Computed values

four-coordinate vacancy with one Sn neighbor in the polar phase of HfO2 at a relative chemical potential Δμ(O) of −1 eV
functional: HSE06
thermal trap depth (1st electron): 2.87 eV
optical trap energy of the first electron: 4.48 eV
effective correlation energy U_eff: -0.510 eV